Computed values

- triclinic As5 Cd1 Cu1 Ge3 (P1, #1), temperature: 300: Boltzmann equation in the hybrid HSE06 mean width of the phonons, as a share of their frequency, at 300 K by the Boltzmann equation in HSE06 1.11 %, share of the lattice thermal conductivity that is tunnelling between modes at 300 K by the Boltzmann equation in HSE06 1.37 %
- LaMoO3 (Pnma), temperature: 300: Boltzmann equation in the hybrid HSE06 mean width of the phonons, as a share of their frequency, at 300 K by the Boltzmann equation in HSE06 2.30 %, share of the lattice thermal conductivity that is tunnelling between modes at 300 K by the Boltzmann equation in HSE06 7.00 %
- monoclinic Mn2 N3 O1 Ta1 Zn1 (Cm, #8), temperature: 300: Boltzmann equation in the hybrid HSE06 mean width of the phonons, as a share of their frequency, at 300 K by the Boltzmann equation in HSE06 1.53 %, share of the lattice thermal conductivity that is tunnelling between modes at 300 K by the Boltzmann equation in HSE06 1.15 %
- CuMgVO4(OH) (P212121), temperature: 300: Boltzmann equation in the hybrid HSE06 mean width of the phonons, as a share of their frequency, at 300 K by the Boltzmann equation in HSE06 3.00 %, share of the lattice thermal conductivity that is tunnelling between modes at 300 K by the Boltzmann equation in HSE06 26.39 %
- Na7Au9S8 (C2), temperature: 300: Boltzmann equation in the hybrid HSE06 mean width of the phonons, as a share of their frequency, at 300 K by the Boltzmann equation in HSE06 8.10 %
- spinel Cu₂GeO₄, temperature: 300: Boltzmann equation in the hybrid HSE06 mean width of the phonons, as a share of their frequency, at 300 K by the Boltzmann equation in HSE06 0.99 %, share of the lattice thermal conductivity that is tunnelling between modes at 300 K by the Boltzmann equation in HSE06 3.69 %
- orthorhombic O3 Ti1 Tl2 (Pnma, #62), temperature: 300: Boltzmann equation in the hybrid HSE06 mean width of the phonons, as a share of their frequency, at 300 K by the Boltzmann equation in HSE06 11.12 %
- tetragonal Ag1 In3 Sb2 Te2 (P-4m2, #115), temperature: 300: Boltzmann equation in the hybrid HSE06 mean width of the phonons, as a share of their frequency, at 300 K by the Boltzmann equation in HSE06 2.44 %, share of the lattice thermal conductivity that is tunnelling between modes at 300 K by the Boltzmann equation in HSE06 2.25 %
- rhombohedral Br3 Cl11 Cs2 W6 (R3, #146), temperature: 300: Boltzmann equation in the hybrid HSE06 (remark: relaxed again to a c axis 18% longer than its try's) mean width of the phonons, as a share of their frequency, at 300 K by the Boltzmann equation in HSE06 13.44 %
- AgFeS2 (I-42d), temperature: 300: Boltzmann equation in the hybrid HSE06 mean width of the phonons, as a share of their frequency, at 300 K by the Boltzmann equation in HSE06 4.80 %, share of the lattice thermal conductivity that is tunnelling between modes at 300 K by the Boltzmann equation in HSE06 7.00 %
- monoclinic K1 Ni1 O2 (C2/m, #12), temperature: 300: Boltzmann equation in the hybrid HSE06 mean width of the phonons, as a share of their frequency, at 300 K by the Boltzmann equation in HSE06 3.00 %, share of the lattice thermal conductivity that is tunnelling between modes at 300 K by the Boltzmann equation in HSE06 4.95 %
- rhombohedral B1 O3 Ru1 (R-3c, #167), temperature: 300: Boltzmann equation in the hybrid HSE06 mean width of the phonons, as a share of their frequency, at 300 K by the Boltzmann equation in HSE06 0.52 %, share of the lattice thermal conductivity that is tunnelling between modes at 300 K by the Boltzmann equation in HSE06 0.42 %
- ZnCN2 (R-3m), temperature: 300: Boltzmann equation in the hybrid HSE06 mean width of the phonons, as a share of their frequency, at 300 K by the Boltzmann equation in HSE06 8.32 %
- orthorhombic Cs2 Te3 (Cmc2₁, #36), temperature: 300: Boltzmann equation in the hybrid HSE06 mean width of the phonons, as a share of their frequency, at 300 K by the Boltzmann equation in HSE06 5.82 %
- delafossite YCuO2 (R-3m), temperature: 300: Boltzmann equation in the hybrid HSE06 mean width of the phonons, as a share of their frequency, at 300 K by the Boltzmann equation in HSE06 1.55 %, share of the lattice thermal conductivity that is tunnelling between modes at 300 K by the Boltzmann equation in HSE06 0.37 %
- tetragonal Cd2 Cl1 P1 (I-42d, #122), temperature: 300: Boltzmann equation in the hybrid HSE06 mean width of the phonons, as a share of their frequency, at 300 K by the Boltzmann equation in HSE06 24.07 %
- monoclinic F4 Fe1 (C2/c, #15), temperature: 300: Boltzmann equation in the hybrid HSE06 mean width of the phonons, as a share of their frequency, at 300 K by the Boltzmann equation in HSE06 7.18 %, share of the lattice thermal conductivity that is tunnelling between modes at 300 K by the Boltzmann equation in HSE06 43.84 %
- monoclinic Cs1 Na1 O12 Si4 V2 (C2/m, #12), temperature: 300: Boltzmann equation in the hybrid HSE06 mean width of the phonons, as a share of their frequency, at 300 K by the Boltzmann equation in HSE06 1.12 %, share of the lattice thermal conductivity that is tunnelling between modes at 300 K by the Boltzmann equation in HSE06 4.95 %
- monoclinic Ca3 Cr2 O8 (C2/c, #15), temperature: 300: Boltzmann equation in the hybrid HSE06 mean width of the phonons, as a share of their frequency, at 300 K by the Boltzmann equation in HSE06 4.26 %, share of the lattice thermal conductivity that is tunnelling between modes at 300 K by the Boltzmann equation in HSE06 39.10 %
- MnPdPt2O6 (Cmmm), temperature: 300: Boltzmann equation in the hybrid HSE06 mean width of the phonons, as a share of their frequency, at 300 K by the Boltzmann equation in HSE06 0.90 %, share of the lattice thermal conductivity that is tunnelling between modes at 300 K by the Boltzmann equation in HSE06 0.61 %
- orthorhombic Cs2 Hg3 Se4 (Ibam, #72), temperature: 300: Boltzmann equation in the hybrid HSE06 mean width of the phonons, as a share of their frequency, at 300 K by the Boltzmann equation in HSE06 23.51 %
- monoclinic Bi1 Mn1 O4 Pb1 (P2₁/c, #14), temperature: 300: Boltzmann equation in the hybrid HSE06 mean width of the phonons, as a share of their frequency, at 300 K by the Boltzmann equation in HSE06 5.58 %, share of the lattice thermal conductivity that is tunnelling between modes at 300 K by the Boltzmann equation in HSE06 35.86 %
- monoclinic Cu3 F4 O1 (C2/c, #15), temperature: 300: Boltzmann equation in the hybrid HSE06 mean width of the phonons, as a share of their frequency, at 300 K by the Boltzmann equation in HSE06 2.78 %, share of the lattice thermal conductivity that is tunnelling between modes at 300 K by the Boltzmann equation in HSE06 11.20 %
- monoclinic Ca1 Co5 O10 (C2/c, #15), temperature: 300: Boltzmann equation in the hybrid HSE06 mean width of the phonons, as a share of their frequency, at 300 K by the Boltzmann equation in HSE06 0.55 %
- orthorhombic Cu2 O4 S1 (Fddd, #70), temperature: 300: Boltzmann equation in the hybrid HSE06 (remark: relaxed again to an a axis 10% longer than its try's) mean width of the phonons, as a share of their frequency, at 300 K by the Boltzmann equation in HSE06 21.31 %
- orthorhombic Cu1 Mg1 O6 Pt2 (Cmmm, #65), temperature: 300: Boltzmann equation in the hybrid HSE06 mean width of the phonons, as a share of their frequency, at 300 K by the Boltzmann equation in HSE06 1.39 %, share of the lattice thermal conductivity that is tunnelling between modes at 300 K by the Boltzmann equation in HSE06 0.95 %
- FeAl3O6 (R3), temperature: 300: Boltzmann equation in the hybrid HSE06 mean width of the phonons, as a share of their frequency, at 300 K by the Boltzmann equation in HSE06 1.06 %, share of the lattice thermal conductivity that is tunnelling between modes at 300 K by the Boltzmann equation in HSE06 2.66 %
- rhombohedral Bi1 Cs8 O12 Pb6 Tl1 (R3, #146), temperature: 300: Boltzmann equation in the hybrid HSE06 mean width of the phonons, as a share of their frequency, at 300 K by the Boltzmann equation in HSE06 10.14 %
- orthorhombic Cl3 Tl1 (Fddd, #70), temperature: 300: Boltzmann equation in the hybrid HSE06 mean width of the phonons, as a share of their frequency, at 300 K by the Boltzmann equation in HSE06 9.34 %
- orthorhombic Ni1 O4 Pd3 (Pnnm, #58), temperature: 300: Boltzmann equation in the hybrid HSE06 mean width of the phonons, as a share of their frequency, at 300 K by the Boltzmann equation in HSE06 0.48 %, share of the lattice thermal conductivity that is tunnelling between modes at 300 K by the Boltzmann equation in HSE06 0.60 %
- trigonal Al4 Be1 Mg1 Mn2 Mo3 O16 (P3m1, #156), temperature: 300: Boltzmann equation in the hybrid HSE06 mean width of the phonons, as a share of their frequency, at 300 K by the Boltzmann equation in HSE06 0.98 %, share of the lattice thermal conductivity that is tunnelling between modes at 300 K by the Boltzmann equation in HSE06 3.79 %
- monoclinic Cs2 Se1 Te2 (Cc, #9), temperature: 300: Boltzmann equation in the hybrid HSE06 (remark: relaxed again to a volume 12% larger than its try's) mean width of the phonons, as a share of their frequency, at 300 K by the Boltzmann equation in HSE06 8.63 %